Relaxed structures from a DFT study of N at the Σ7 (321)[-111] symmetric tilt grain boundary in fcc Cu

They can include metastable forms and reference structures, such as a clean host or a free molecule. Learned potentials proposed many of the starting structures, and made any amorphous part.

A periodic cell (200 Cu and 1 N atoms), relaxed in r2SCAN with the first 32 atoms held:
201
Lattice="8.2576 -3.8621 0 8.2576 7.7243 0 0 0 24.3917" pbc="T T T"
Cu 5.228 -0.902 0.662
Cu 3.164 2.96 0.662
Cu 9.357 2.96 0.662
Cu 7.293 6.822 0.662
Cu 3.298 0.558 1.048
Cu 9.491 0.558 1.048
Cu 7.427 4.42 1.048
Cu 13.62 4.42 1.048
Cu 9.492 -2.159 1.667
Cu 7.427 1.703 1.667
Cu 13.621 1.704 1.667
Cu 11.556 5.566 1.667
Cu 7.43 -0.774 1.836
Cu 5.365 3.088 1.836
Cu 11.559 3.088 1.836
Cu 9.494 6.95 1.836
Cu 4.968 -0.919 22.712
Cu 11.162 -0.919 22.712
Cu 9.097 2.943 22.712
Cu 15.29 2.943 22.712
Cu 6.919 -2.384 23.582
Cu 4.854 1.478 23.582
Cu 11.048 1.478 23.582
Cu 8.983 5.34 23.582
Cu 0.879 0.191 23.867
Cu 7.073 0.191 23.867
Cu 5.008 4.053 23.867
Cu 11.202 4.053 23.867
Cu 2.865 -1.233 23.986
Cu 9.059 -1.233 23.986
Cu 6.994 2.629 23.986
Cu 13.188 2.629 23.986
Cu 7.424 -3.18 2.495
Cu 5.36 0.686 2.493
Cu 11.553 0.684 2.493
Cu 9.487 4.548 2.492
Cu 5.373 -1.778 3.001
Cu 3.311 2.083 3.007
Cu 9.504 2.083 3.002
Cu 7.44 5.944 3.004
Cu 3.271 -0.411 3.412
Cu 9.467 -0.412 3.416
Cu 7.4 3.449 3.412
Cu 13.594 3.448 3.409
Cu 1.221 0.919 3.948
Cu 7.413 0.922 3.944
Cu 5.347 4.777 3.945
Cu 11.538 4.78 3.94
Cu 7.418 -1.528 4.366
Cu 5.356 2.33 4.38
Cu 11.547 2.331 4.372
Cu 9.482 6.195 4.375
Cu 5.333 -0.14 4.878
Cu 11.528 -0.142 4.885
Cu 9.459 3.722 4.88
Cu 15.654 3.717 4.88
Cu 3.278 1.231 5.371
Cu 9.469 1.236 5.36
Cu 7.399 5.092 5.366
Cu 13.591 5.091 5.352
Cu 3.263 -1.253 5.804
Cu 9.459 -1.251 5.812
Cu 7.396 2.61 5.811
Cu 13.586 2.605 5.804
Cu 1.2 0.107 6.312
Cu 7.396 0.119 6.301
Cu 5.332 3.973 6.311
Cu 11.518 3.976 6.298
Cu 7.381 -2.359 6.769
Cu 5.324 1.51 6.806
Cu 11.518 1.511 6.793
Cu 9.441 5.367 6.793
Cu 5.311 -0.953 7.238
Cu 3.264 2.908 7.264
Cu 9.447 2.906 7.254
Cu 7.38 6.761 7.257
Cu 9.464 0.41 7.739
Cu 13.565 4.254 7.73
Cu 3.259 0.391 7.763
Cu 7.381 4.252 7.753
Cu 9.464 -2.1 8.153
Cu 7.376 1.769 8.192
Cu 13.565 1.768 8.181
Cu 11.482 5.63 8.171
Cu 7.352 -0.693 8.651
Cu 5.322 3.15 8.715
Cu 11.501 3.147 8.689
Cu 9.443 6.99 8.711
Cu 7.306 -3.197 9.212
Cu 9.393 4.563 9.243
Cu 5.27 0.726 9.271
Cu 11.494 0.734 9.267
Cu 5.252 -1.756 9.554
Cu 3.263 2.122 9.593
Cu 9.456 2.108 9.597
Cu 7.378 5.962 9.596
Cu 9.483 -0.439 10.127
Cu 7.371 3.347 10.144
Cu 13.533 3.343 10.116
N 8.001 -1.678 10.233
Cu 3.224 -0.503 10.159
Cu 1.177 0.888 10.537
Cu 7.349 0.918 10.543
Cu 5.309 4.776 10.527
Cu 11.441 4.765 10.502
Cu 5.455 2.402 11.493
Cu 11.656 2.414 11.496
Cu 9.561 6.271 11.49
Cu 5.259 -0.158 11.703
Cu 11.496 -0.153 11.699
Cu 9.409 3.699 11.692
Cu 15.546 3.655 11.747
Cu 13.495 5.092 11.728
Cu 3.279 1.262 11.771
Cu 9.494 1.275 11.792
Cu 7.416 5.098 11.772
Cu 7.384 -1.481 12.069
Cu 1.033 0.875 12.922
Cu 7.195 0.941 12.895
Cu 11.302 4.739 12.877
Cu 5.141 4.756 12.88
Cu 2.997 -0.563 13.243
Cu 9.252 -0.487 13.336
Cu 7.114 3.327 13.279
Cu 13.307 3.314 13.266
Cu 5.069 -1.729 13.847
Cu 3.005 2.146 13.884
Cu 9.17 2.146 13.901
Cu 7.108 5.996 13.883
Cu 7.105 -3.128 14.114
Cu 5.031 0.752 14.093
Cu 11.248 0.775 14.095
Cu 9.155 4.614 14.089
Cu 7.125 -0.702 14.678
Cu 5.049 3.171 14.718
Cu 11.234 3.173 14.722
Cu 9.17 7.014 14.729
Cu 9.155 -2.087 15.234
Cu 7.075 1.777 15.238
Cu 13.278 1.78 15.227
Cu 11.22 5.638 15.208
Cu 2.976 0.401 15.631
Cu 7.108 4.27 15.648
Cu 13.298 4.272 15.639
Cu 9.169 0.419 15.671
Cu 5.034 -0.93 16.142
Cu 11.221 -0.922 16.164
Cu 9.156 2.938 16.175
Cu 15.347 2.935 16.168
Cu 7.08 -2.334 16.599
Cu 5.009 1.524 16.596
Cu 11.211 1.531 16.605
Cu 9.15 5.386 16.6
Cu 0.895 0.137 17.105
Cu 7.085 0.131 17.094
Cu 5.023 4 17.104
Cu 11.218 4.004 17.104
Cu 2.953 -1.234 17.576
Cu 9.142 -1.233 17.588
Cu 7.075 2.628 17.591
Cu 13.271 2.63 17.588
Cu 2.947 1.252 18.023
Cu 9.139 1.255 18.039
Cu 7.078 5.115 18.03
Cu 13.273 5.117 18.025
Cu 5.004 -0.114 18.518
Cu 11.196 -0.111 18.53
Cu 15.327 3.75 18.529
Cu 9.132 3.752 18.533
Cu 7.071 -1.506 19.012
Cu 5.005 2.355 19.01
Cu 11.2 2.359 19.015
Cu 9.138 6.219 19.012
Cu 9.127 -2.902 19.474
Cu 7.06 0.957 19.471
Cu 13.255 0.961 19.473
Cu 11.193 4.824 19.473
Cu 2.928 -0.392 19.959
Cu 9.118 -0.393 19.966
Cu 7.053 3.47 19.965
Cu 13.249 3.472 19.965
Cu 4.997 -1.766 20.389
Cu 2.931 2.094 20.39
Cu 9.122 2.096 20.395
Cu 7.06 5.957 20.391
Cu 7.044 -3.136 20.92
Cu 4.978 0.724 20.915
Cu 11.171 0.727 20.92
Cu 9.108 4.589 20.92
Cu 7.063 -0.703 21.459
Cu 4.997 3.159 21.455
Cu 11.193 3.16 21.458
Cu 9.129 7.021 21.456
Cu 9.094 -2.095 21.799
Cu 7.026 1.767 21.797
Cu 13.222 1.767 21.798
Cu 11.159 5.63 21.797
Cu 2.911 0.501 22.332
Cu 9.102 0.501 22.335
Cu 7.038 4.364 22.334
Cu 13.232 4.365 22.334

A periodic cell (200 Cu and 1 N atoms), relaxed in r2SCAN with the first 32 atoms held:
201
Lattice="8.2576 -3.8621 0 8.2576 7.7243 0 0 0 24.3917" pbc="T T T"
Cu 5.228 -0.902 0.662
Cu 3.164 2.96 0.662
Cu 9.357 2.96 0.662
Cu 7.293 6.822 0.662
Cu 3.298 0.558 1.048
Cu 9.491 0.558 1.048
Cu 7.427 4.42 1.048
Cu 13.62 4.42 1.048
Cu 9.492 -2.159 1.667
Cu 7.427 1.703 1.667
Cu 13.621 1.704 1.667
Cu 11.556 5.566 1.667
Cu 7.43 -0.774 1.836
Cu 5.365 3.088 1.836
Cu 11.559 3.088 1.836
Cu 9.494 6.95 1.836
Cu 4.968 -0.919 22.712
Cu 11.162 -0.919 22.712
Cu 9.097 2.943 22.712
Cu 15.29 2.943 22.712
Cu 6.919 -2.384 23.582
Cu 4.854 1.478 23.582
Cu 11.048 1.478 23.582
Cu 8.983 5.34 23.582
Cu 0.879 0.191 23.867
Cu 7.073 0.191 23.867
Cu 5.008 4.053 23.867
Cu 11.202 4.053 23.867
Cu 2.865 -1.233 23.986
Cu 9.059 -1.233 23.986
Cu 6.994 2.629 23.986
Cu 13.188 2.629 23.986
Cu 7.428 -3.179 2.493
Cu 5.366 0.682 2.496
Cu 11.555 0.679 2.494
Cu 9.489 4.544 2.491
Cu 5.382 -1.78 3.002
Cu 3.319 2.08 3.005
Cu 9.509 2.08 3.003
Cu 7.443 5.943 3.003
Cu 3.282 -0.413 3.413
Cu 9.475 -0.415 3.418
Cu 7.407 3.443 3.412
Cu 13.603 3.448 3.407
Cu 1.228 0.917 3.946
Cu 7.425 0.915 3.946
Cu 5.353 4.77 3.939
Cu 11.547 4.774 3.938
Cu 7.432 -1.534 4.372
Cu 5.365 2.323 4.381
Cu 11.559 2.322 4.369
Cu 9.495 6.189 4.37
Cu 5.349 -0.143 4.886
Cu 11.54 -0.148 4.886
Cu 9.471 3.714 4.878
Cu 15.671 3.716 4.88
Cu 13.609 5.085 5.349
Cu 3.29 1.226 5.37
Cu 9.485 1.228 5.369
Cu 7.413 5.084 5.354
Cu 3.28 -1.262 5.802
Cu 9.481 -1.258 5.812
Cu 7.413 2.599 5.811
Cu 13.602 2.593 5.796
Cu 1.225 0.108 6.306
Cu 7.423 0.105 6.312
Cu 5.351 3.962 6.303
Cu 11.536 3.962 6.29
Cu 7.405 -2.362 6.787
Cu 5.344 1.494 6.815
Cu 11.534 1.499 6.797
Cu 9.458 5.362 6.78
Cu 5.333 -0.975 7.234
Cu 7.405 6.749 7.242
Cu 3.281 2.903 7.254
Cu 9.479 2.902 7.261
Cu 13.59 4.226 7.709
Cu 7.407 4.253 7.74
Cu 3.285 0.386 7.757
Cu 9.476 0.39 7.769
Cu 9.46 -2.097 8.181
Cu 13.59 1.748 8.174
Cu 7.413 1.782 8.18
Cu 11.491 5.615 8.161
Cu 7.419 -0.732 8.69
Cu 5.342 3.132 8.71
Cu 11.542 3.143 8.694
Cu 9.459 7.002 8.691
Cu 7.37 -3.203 9.206
Cu 9.429 4.579 9.238
Cu 5.291 0.725 9.309
Cu 11.511 0.719 9.256
Cu 5.248 -1.869 9.527
Cu 3.273 2.106 9.574
Cu 9.504 2.13 9.612
Cu 7.408 5.955 9.591
Cu 3.212 -0.515 10.14
Cu 13.584 3.339 10.112
Cu 7.396 3.395 10.12
Cu 9.494 -0.513 10.164
N 6.404 -0.584 10.389
Cu 1.156 0.9 10.511
Cu 7.485 1.019 10.543
Cu 5.324 4.774 10.519
Cu 11.472 4.752 10.517
Cu 5.461 2.429 11.51
Cu 11.683 2.41 11.455
Cu 9.579 6.248 11.48
Cu 7.57 -1.501 11.68
Cu 11.52 -0.167 11.688
Cu 9.414 3.678 11.694
Cu 15.613 3.668 11.678
Cu 9.561 1.249 11.806
Cu 3.25 1.273 11.754
Cu 7.424 5.103 11.784
Cu 13.585 5.061 11.777
Cu 5.198 -0.176 11.854
Cu 0.99 0.905 12.873
Cu 7.206 0.939 12.913
Cu 5.126 4.765 12.876
Cu 11.3 4.764 12.874
Cu 2.969 -0.53 13.256
Cu 9.191 -0.527 13.3
Cu 7.085 3.329 13.283
Cu 13.265 3.307 13.283
Cu 5.001 -1.732 13.891
Cu 2.97 2.144 13.879
Cu 9.146 2.158 13.89
Cu 7.074 6.013 13.879
Cu 7.063 -3.095 14.046
Cu 5.009 0.76 14.134
Cu 11.21 0.776 14.07
Cu 9.128 4.632 14.068
Cu 7.073 -0.692 14.698
Cu 5.011 3.181 14.719
Cu 11.196 3.183 14.719
Cu 9.14 7.037 14.702
Cu 9.115 -2.086 15.22
Cu 7.05 1.787 15.24
Cu 13.242 1.781 15.227
Cu 11.172 5.645 15.222
Cu 2.938 0.413 15.642
Cu 9.138 0.417 15.644
Cu 7.078 4.281 15.642
Cu 13.268 4.272 15.642
Cu 4.995 -0.921 16.167
Cu 11.189 -0.918 16.154
Cu 9.125 2.948 16.168
Cu 15.323 2.947 16.154
Cu 7.049 -2.329 16.584
Cu 4.981 1.535 16.605
Cu 11.178 1.534 16.595
Cu 9.115 5.398 16.595
Cu 0.864 0.143 17.1
Cu 7.06 0.141 17.1
Cu 4.997 4.007 17.104
Cu 11.19 4.007 17.105
Cu 2.922 -1.227 17.583
Cu 9.117 -1.229 17.578
Cu 7.052 2.636 17.589
Cu 13.248 2.634 17.583
Cu 2.923 1.259 18.029
Cu 9.116 1.259 18.028
Cu 7.054 5.123 18.025
Cu 13.249 5.121 18.026
Cu 4.983 -0.108 18.529
Cu 11.175 -0.109 18.522
Cu 9.113 3.757 18.528
Cu 15.304 3.755 18.523
Cu 7.054 -1.503 19.008
Cu 4.987 2.361 19.015
Cu 11.181 2.36 19.011
Cu 9.117 6.224 19.012
Cu 9.109 -2.898 19.471
Cu 7.044 0.963 19.473
Cu 13.238 0.965 19.472
Cu 11.175 4.828 19.473
Cu 2.912 -0.389 19.964
Cu 9.105 -0.39 19.96
Cu 7.041 3.475 19.963
Cu 13.234 3.472 19.962
Cu 4.984 -1.765 20.39
Cu 2.916 2.098 20.391
Cu 9.11 2.099 20.39
Cu 7.047 5.961 20.39
Cu 7.033 -3.135 20.917
Cu 4.967 0.728 20.92
Cu 11.161 0.727 20.917
Cu 9.099 4.59 20.919
Cu 7.056 -0.701 21.453
Cu 4.992 3.162 21.455
Cu 11.185 3.162 21.455
Cu 9.122 7.024 21.457
Cu 9.086 -2.093 21.797
Cu 7.02 1.769 21.798
Cu 13.214 1.768 21.799
Cu 11.152 5.63 21.799
Cu 2.905 0.503 22.335
Cu 9.098 0.501 22.333
Cu 7.034 4.364 22.334
Cu 13.228 4.363 22.334

A periodic cell (199 Cu and 1 N atoms), relaxed in r2SCAN with the first 32 atoms held:
200
Lattice="8.2576 -3.8621 0 8.2576 7.7243 0 0 0 24.3917" pbc="T T T"
Cu 5.228 -0.902 0.662
Cu 3.164 2.96 0.662
Cu 9.357 2.96 0.662
Cu 7.293 6.822 0.662
Cu 3.298 0.558 1.048
Cu 9.491 0.558 1.048
Cu 7.427 4.42 1.048
Cu 13.62 4.42 1.048
Cu 9.492 -2.159 1.667
Cu 7.427 1.703 1.667
Cu 13.621 1.704 1.667
Cu 11.556 5.566 1.667
Cu 7.43 -0.774 1.836
Cu 5.365 3.088 1.836
Cu 11.559 3.088 1.836
Cu 9.494 6.95 1.836
Cu 4.968 -0.919 22.712
Cu 11.162 -0.919 22.712
Cu 9.097 2.943 22.712
Cu 15.29 2.943 22.712
Cu 6.919 -2.384 23.582
Cu 4.854 1.478 23.582
Cu 11.048 1.478 23.582
Cu 8.983 5.34 23.582
Cu 0.879 0.191 23.867
Cu 7.073 0.191 23.867
Cu 5.008 4.053 23.867
Cu 11.202 4.053 23.867
Cu 2.865 -1.233 23.986
Cu 9.059 -1.233 23.986
Cu 6.994 2.629 23.986
Cu 13.188 2.629 23.986
Cu 7.422 -3.176 2.506
Cu 5.359 0.683 2.505
Cu 11.549 0.686 2.5
Cu 9.488 4.542 2.515
Cu 5.37 -1.777 3.016
Cu 3.308 2.085 3.01
Cu 9.499 2.081 3.021
Cu 7.437 5.948 3.008
Cu 3.264 -0.409 3.422
Cu 9.459 -0.408 3.427
Cu 7.399 3.452 3.425
Cu 13.585 3.454 3.42
Cu 1.21 0.931 3.961
Cu 7.411 0.928 3.966
Cu 5.341 4.787 3.952
Cu 11.529 4.783 3.962
Cu 7.411 -1.521 4.396
Cu 5.351 2.337 4.385
Cu 11.535 2.334 4.391
Cu 9.472 6.199 4.395
Cu 5.326 -0.135 4.902
Cu 11.514 -0.134 4.892
Cu 9.45 3.713 4.926
Cu 15.643 3.728 4.895
Cu 3.264 1.241 5.376
Cu 9.456 1.237 5.413
Cu 7.39 5.103 5.372
Cu 13.578 5.098 5.382
Cu 3.25 -1.249 5.827
Cu 9.446 -1.237 5.845
Cu 7.388 2.615 5.841
Cu 13.57 2.617 5.821
Cu 1.187 0.131 6.336
Cu 5.315 3.984 6.318
Cu 11.497 3.97 6.345
Cu 7.393 0.125 6.35
Cu 7.364 -2.346 6.819
Cu 5.309 1.519 6.813
Cu 11.494 1.514 6.821
Cu 9.43 5.368 6.818
Cu 5.307 -0.948 7.274
Cu 3.242 2.919 7.264
Cu 7.367 6.778 7.264
Cu 9.428 2.879 7.368
Cu 3.232 0.413 7.762
Cu 7.362 4.272 7.751
Cu 13.541 4.262 7.772
Cu 9.442 0.418 7.864
Cu 9.412 -2.05 8.225
Cu 7.368 1.783 8.227
Cu 13.545 1.784 8.191
Cu 11.482 5.642 8.198
Cu 5.298 3.157 8.724
Cu 9.425 7.009 8.723
Cu 7.371 -0.71 8.751
Cu 11.451 3.122 8.775
Cu 7.316 -3.149 9.251
Cu 5.242 0.734 9.258
Cu 11.478 0.72 9.268
Cu 9.386 4.554 9.259
Cu 5.298 -1.735 9.604
Cu 3.21 2.146 9.59
Cu 7.359 5.982 9.589
Cu 9.476 2.051 9.959
Cu 3.21 -0.469 10.137
Cu 7.336 3.413 10.12
Cu 13.52 3.369 10.143
Cu 9.429 -0.438 10.338
Cu 1.128 0.95 10.512
Cu 7.255 0.952 10.521
Cu 5.263 4.813 10.534
Cu 11.458 4.814 10.519
Cu 7.401 -1.533 11.381
Cu 5.417 2.436 11.491
Cu 9.54 6.328 11.451
Cu 11.601 2.441 11.57
Cu 5.214 -0.165 11.694
Cu 11.506 -0.11 11.71
N 8.819 0.96 11.706
Cu 15.56 3.694 11.694
Cu 9.411 3.832 11.659
Cu 3.232 1.296 11.759
Cu 7.382 5.131 11.768
Cu 13.542 5.107 11.775
Cu 9.213 -2.951 12.859
Cu 7.124 0.903 12.866
Cu 5.14 4.759 12.887
Cu 11.31 4.767 12.876
Cu 9.251 -0.488 13.001
Cu 2.956 -0.535 13.225
Cu 7.122 3.33 13.27
Cu 13.297 3.304 13.257
Cu 9.328 2.056 13.363
Cu 5.015 -1.709 13.873
Cu 2.944 2.148 13.875
Cu 7.102 5.999 13.881
Cu 7.058 -3.115 14.073
Cu 11.285 0.718 14.129
Cu 5.003 0.757 14.07
Cu 9.143 4.568 14.059
Cu 11.199 3.124 14.64
Cu 7.096 -0.698 14.663
Cu 5.042 3.151 14.704
Cu 9.152 7.026 14.683
Cu 9.116 -2.051 15.15
Cu 7.086 1.765 15.166
Cu 13.272 1.78 15.228
Cu 11.181 5.633 15.196
Cu 9.176 0.43 15.478
Cu 2.955 0.403 15.617
Cu 7.084 4.266 15.63
Cu 13.261 4.264 15.619
Cu 9.141 2.89 15.986
Cu 5.009 -0.93 16.148
Cu 11.202 -0.93 16.153
Cu 15.332 2.941 16.152
Cu 7.06 -2.334 16.563
Cu 5.003 1.521 16.578
Cu 11.191 1.522 16.577
Cu 9.12 5.373 16.559
Cu 0.879 0.15 17.061
Cu 7.088 0.139 17.051
Cu 5.006 3.995 17.094
Cu 11.184 3.982 17.056
Cu 9.128 -1.222 17.53
Cu 7.074 2.624 17.534
Cu 2.926 -1.243 17.559
Cu 13.251 2.63 17.574
Cu 2.932 1.249 18.009
Cu 9.133 1.254 17.955
Cu 7.061 5.115 18.011
Cu 13.248 5.109 18.007
Cu 4.993 -0.116 18.503
Cu 11.183 -0.116 18.514
Cu 9.119 3.73 18.458
Cu 15.313 3.752 18.509
Cu 7.061 -1.504 18.981
Cu 5 2.352 18.994
Cu 11.186 2.352 18.992
Cu 9.12 6.216 18.98
Cu 9.116 -2.897 19.447
Cu 7.059 0.962 19.438
Cu 11.174 4.814 19.447
Cu 13.245 0.958 19.463
Cu 2.915 -0.397 19.944
Cu 9.111 -0.391 19.931
Cu 7.049 3.466 19.933
Cu 13.237 3.469 19.952
Cu 4.985 -1.768 20.377
Cu 2.925 2.092 20.381
Cu 9.117 2.093 20.361
Cu 7.052 5.958 20.38
Cu 7.038 -3.136 20.904
Cu 4.977 0.721 20.904
Cu 11.166 0.723 20.909
Cu 9.102 4.579 20.886
Cu 7.058 -0.7 21.436
Cu 4.995 3.158 21.445
Cu 11.184 3.157 21.445
Cu 9.121 7.02 21.439
Cu 9.089 -2.092 21.786
Cu 7.028 1.77 21.783
Cu 13.218 1.766 21.793
Cu 11.15 5.628 21.787
Cu 2.907 0.496 22.321
Cu 9.1 0.498 22.317
Cu 7.039 4.359 22.317
Cu 13.228 4.362 22.325

A slab (199 Cu and 1 N atoms), relaxed in r2SCAN with the first 32 atoms held:
200
Lattice="8.2576 -3.8621 0 8.2576 7.7243 0 0 0 36.37" pbc="T T F"
Cu 4.974 -0.899 16.291
Cu 11.168 -0.899 16.291
Cu 9.103 2.963 16.291
Cu 15.297 2.963 16.291
Cu 6.921 -2.365 17.173
Cu 4.856 1.497 17.173
Cu 11.05 1.497 17.173
Cu 8.985 5.359 17.173
Cu 0.884 0.216 17.443
Cu 7.078 0.216 17.443
Cu 5.014 4.078 17.443
Cu 11.207 4.078 17.443
Cu 2.869 -1.207 17.562
Cu 9.063 -1.207 17.562
Cu 6.998 2.655 17.562
Cu 13.192 2.655 17.562
Cu 5.237 -0.889 18.631
Cu 11.431 -0.889 18.631
Cu 9.366 2.973 18.631
Cu 15.559 2.973 18.631
Cu 3.312 0.571 19.028
Cu 9.506 0.571 19.028
Cu 7.441 4.433 19.028
Cu 13.635 4.433 19.028
Cu 9.502 -2.153 19.629
Cu 7.438 1.709 19.629
Cu 13.631 1.709 19.629
Cu 11.566 5.571 19.629
Cu 7.442 -0.772 19.793
Cu 5.377 3.09 19.793
Cu 11.571 3.09 19.793
Cu 9.506 6.952 19.793
Cu 9.114 -2.841 6.508
Cu 7.05 1.021 6.506
Cu 13.243 1.02 6.507
Cu 11.179 4.882 6.509
Cu 2.888 -0.374 6.901
Cu 9.081 -0.374 6.9
Cu 7.016 3.488 6.899
Cu 13.21 3.487 6.901
Cu 4.953 -1.746 7.31
Cu 2.888 2.117 7.31
Cu 9.081 2.117 7.31
Cu 7.017 5.978 7.31
Cu 7.005 -3.139 7.754
Cu 4.941 0.723 7.754
Cu 11.134 0.723 7.754
Cu 9.069 4.585 7.754
Cu 6.992 -0.69 8.221
Cu 4.928 3.172 8.222
Cu 11.121 3.171 8.222
Cu 9.056 7.034 8.222
Cu 9.063 -2.031 8.762
Cu 6.998 1.83 8.761
Cu 13.191 1.83 8.762
Cu 11.127 5.692 8.763
Cu 2.888 0.46 9.225
Cu 9.081 0.46 9.225
Cu 7.016 4.321 9.225
Cu 13.209 4.321 9.225
Cu 4.957 -0.92 9.695
Cu 11.151 -0.919 9.695
Cu 9.086 2.942 9.695
Cu 15.279 2.943 9.695
Cu 7.018 -2.303 10.171
Cu 4.954 1.559 10.171
Cu 11.147 1.559 10.172
Cu 9.082 5.421 10.172
Cu 0.829 0.166 10.643
Cu 7.023 0.166 10.642
Cu 4.958 4.028 10.643
Cu 11.151 4.028 10.642
Cu 2.897 -1.209 11.13
Cu 9.091 -1.209 11.129
Cu 7.026 2.653 11.129
Cu 13.219 2.653 11.13
Cu 2.897 1.278 11.597
Cu 9.09 1.278 11.597
Cu 7.026 5.14 11.596
Cu 13.219 5.14 11.597
Cu 4.961 -0.094 12.08
Cu 11.154 -0.094 12.081
Cu 9.089 3.768 12.08
Cu 15.282 3.769 12.08
Cu 7.033 -1.478 12.572
Cu 4.968 2.384 12.573
Cu 11.161 2.384 12.573
Cu 9.097 6.246 12.573
Cu 9.091 -2.877 13.034
Cu 7.027 0.985 13.033
Cu 13.22 0.985 13.033
Cu 11.156 4.848 13.034
Cu 2.897 -0.373 13.523
Cu 9.09 -0.373 13.522
Cu 7.026 3.49 13.522
Cu 13.219 3.49 13.523
Cu 4.971 -1.743 13.962
Cu 2.907 2.119 13.963
Cu 9.1 2.119 13.963
Cu 7.036 5.982 13.961
Cu 7.026 -3.117 14.48
Cu 4.962 0.744 14.481
Cu 11.156 0.745 14.481
Cu 9.091 4.606 14.481
Cu 7.052 -0.683 15.02
Cu 4.988 3.179 15.02
Cu 11.181 3.179 15.02
Cu 9.117 7.041 15.02
Cu 9.081 -2.076 15.37
Cu 7.017 1.786 15.37
Cu 13.211 1.786 15.37
Cu 11.146 5.648 15.371
Cu 2.908 0.519 15.898
Cu 9.101 0.519 15.897
Cu 7.036 4.381 15.896
Cu 13.23 4.381 15.897
Cu 7.443 -3.173 20.477
Cu 5.379 0.688 20.477
Cu 11.573 0.687 20.472
Cu 9.507 4.548 20.475
Cu 5.396 -1.772 20.979
Cu 3.332 2.089 20.976
Cu 9.526 2.087 20.982
Cu 7.46 5.95 20.979
Cu 3.296 -0.411 21.386
Cu 9.491 -0.411 21.392
Cu 7.427 3.449 21.389
Cu 13.618 3.451 21.384
Cu 1.249 0.926 21.917
Cu 7.442 0.925 21.919
Cu 5.376 4.787 21.916
Cu 11.566 4.784 21.919
Cu 7.452 -1.522 22.349
Cu 5.384 2.34 22.348
Cu 11.579 2.335 22.348
Cu 9.513 6.2 22.348
Cu 5.37 -0.141 22.867
Cu 11.563 -0.141 22.863
Cu 9.495 3.717 22.87
Cu 15.689 3.719 22.863
Cu 3.314 1.235 23.332
Cu 9.508 1.233 23.344
Cu 7.44 5.092 23.333
Cu 13.63 5.091 23.328
Cu 3.305 -1.249 23.787
Cu 9.503 -1.249 23.801
Cu 7.435 2.608 23.795
Cu 13.628 2.608 23.786
Cu 1.243 0.125 24.287
Cu 7.442 0.123 24.298
Cu 5.375 3.983 24.287
Cu 11.563 3.975 24.291
Cu 7.438 -2.352 24.755
Cu 5.377 1.515 24.761
Cu 11.567 1.506 24.773
Cu 9.501 5.369 24.756
Cu 5.374 -0.981 25.234
Cu 7.435 6.743 25.236
Cu 3.307 2.894 25.251
Cu 9.497 2.878 25.264
Cu 3.305 0.402 25.712
Cu 9.495 0.399 25.734
Cu 7.43 4.258 25.717
Cu 13.631 4.253 25.711
Cu 9.495 -2.069 26.203
Cu 7.435 1.793 26.201
Cu 13.619 1.775 26.192
Cu 11.555 5.646 26.17
Cu 7.445 -0.707 26.682
Cu 5.356 3.166 26.681
Cu 11.564 3.176 26.68
Cu 9.498 7.026 26.662
Cu 7.437 -3.184 27.126
Cu 5.365 0.673 27.125
Cu 9.492 4.546 27.136
Cu 11.547 0.693 27.169
Cu 5.337 -1.819 27.588
Cu 3.287 2.029 27.608
Cu 7.415 5.921 27.599
Cu 9.442 2.057 27.695
Cu 3.269 -0.467 28.11
Cu 7.398 3.409 28.134
Cu 13.617 3.405 28.127
Cu 9.445 -0.47 28.232
Cu 1.219 0.946 28.61
Cu 7.382 0.926 28.579
Cu 5.391 4.804 28.613
Cu 11.553 4.841 28.602
Cu 7.385 -1.567 29.035
N 10.416 0.99 29.008
Cu 5.405 2.293 29.076
Cu 11.612 2.436 29.106
Cu 9.499 6.234 29.064
Cu 11.685 -0.271 29.521
Cu 5.357 -0.197 29.454
Cu 15.679 3.705 29.47
Cu 9.49 3.81 29.458
Cu 3.355 1.174 29.868
Cu 7.462 5.122 29.864
Cu 13.627 5.064 29.866
